Simulation summary

| crystal | symmetry | system | functional | remark | result |
|---|---|---|---|---|---|
| an adlayer of iPr-dad on Si-terminated NiSi2(111) | - | 1.54 nm² cell, iPr-dad: 1,4-diisopropyl-1,4-diazabutadiene | rev-vdW-DF2 | not checked against measurements | average adsorption energy per adsorbate at a coverage of 0.7 nm⁻² (negative if bound) -2.68 eV; average adsorption energy per adsorbate at a coverage of 1.3 nm⁻² (negative if bound) -2.75 eV; average adsorption energy per adsorbate at a coverage of 2.0 nm⁻² (negative if bound) -2.01 eV |
| self-trapped holes (a peroxide at charge +2) in amorphous InGaZnO4 of low density (5.53 g/cm³) | - | on atoms within a few Å of an O site at the top of the valence band, originally bonded to Ga at 1.84 Å, Zn at 1.87 Å, Zn at 1.91 Å, Fermi level at the conduction band minimum, against the perfect film | DD-PBE0 | a learned potential made the glass; not checked against measurements, and a related check on crystals missed; one site in one model | formation energy at charge +2 4.41 eV |
| a-Si$_3$N$_4$ surface at coverages of 4.3 nm⁻² for NH$_2$ and 4.3 nm⁻² for NH | - | etch step (*N)2SiF2 + HCl(g) → (*N)SiClF2 + *NH (HCl breaking the Si-N back bond; once the site has reacted with 1 HF; the site also has a dative bond to *NH), at the Si that starts bonded to F at 1.64, F at 1.68, N at 1.86, N at 1.96 and N at 1.97 Å, whose 1.86 Å bond breaks, 1.16 nm² cell | HSE06-D3(BJ)//r2SCAN+rVV10 | its edge-sharing tetrahedra may be unusually reactive; one patch of a glass that a learned potential made; one site of one small amorphous model; other bonds change too; the surface is metastable, as it has a lower form | calculated band gap of the thin slab with adsorbed products, including surface states 4.83 eV |
| amorphous Al$_2$O$_3$ on an amorphous InGaZn$_4$O$_7$ substrate | - | In atom (bonded to 6 O at 2.13 to 2.32 Å; 0.7 Å into the amorphous InGaZn4O7 from the interface) in a stack | r2SCAN ΔSCF on HSE06 geometries | atoms' shifts narrowly missed their lab check; one small model of the interface | core-level shift (CLS) of In 3d from its mean binding energy at interior sites of the amorphous InGaZn$_4$O$_7$ 0.43 eV |
| a-InZnO (In:Zn = 1:1) | - | Zn atom (bonded to 4 O at 1.88 to 2.02 Å), defect-free, melt-quenched sample 3 | HSE06 on r2SCAN geometries | such values missed their lab check; a learned potential made the glass; the sign means little, as η is near 1 | ⁶⁷Zn quadrupolar coupling constant C_Q -16.4 MHz |
| gaseous Ru(CO)4(thf) | - | name: tetracarbonyl(tetrahydrofuran)ruthenium | ωB97M-V//ωB97X-D3(BJ) | not checked against measurements | vertical ionization energy 7.51 eV; adiabatic ionization potential 6.48 eV; EA_v 0.03 eV; AEA (anion consists of loosely bound fragments) 1.34 eV; vertical detachment energy of the anion (weakly bound fragments) 2.51 eV |
| tetragonal SnO$_2$ (P42/mnm) with 4.17% of the Sn atoms replaced by As (1.1×10²¹ cm⁻³) | - | non-SOC calculation, ordered array of neutral impurities, host at its undoped r2SCAN lattice constants | TASK on r2SCAN geometries | not checked against measurements | energy shift of the top of the valence band on doping, with the cores of the host atoms lined up 0.016 eV; Bloch character retained by the valence band edge 98 %; projection of the VBM state onto As 0.0 %; E$_C$(doped) − E$_C$(undoped) with the host cores aligned -0.388 eV; unfolded weight at the conduction band edge E$_c$ 88 %; As-projected weight of the conduction-band edge 8.2 % |
| HfSiO$_4$ | I4$_1$/amd, tetragonal | $\mathrm{Si_{Hf}}$, q = -1, point group C1 | PBEsol at r2SCAN's lattice | - | average distance between the defect Si atom and 3 neighboring O atoms 1.810 angstrom |